Calculations on hydroxylated m-ZrO₂(001) (7.5 bridging OH nm⁻²) after exchange of 0.9 OH nm⁻² for F (1.07 nm² slab cell) with r2SCAN+rVV10 (remark: from a provisional projection) yield a mean ICOHP of the intact back bonds to O before the modification (surface Zr bonded to 1 F of the added atoms) of -4.35 eV and a mean ICOHP of the intact back bonds to O after the modification (surface Zr bonded to 1 F of the added atoms) of -4.41 eV.
Calculations on the surface obtained from clean α-MoO₃(010) by exchanging 5.4 O/nm² for 2 Cl apiece (1.29 nm² slab cell) with r2SCAN+rVV10 (remark: a rebuilt layer, which a real surface needn't reach; from a provisional projection; the slab may be too thin) yield a mean ICOHP of the intact back bonds to O before the modification (surface Mo bonded to 1 Cl of the added atoms) of -5.65 eV and a mean ICOHP of the intact back bonds to O after the modification (surface Mo bonded to 1 Cl of the added atoms) of -6.37 eV.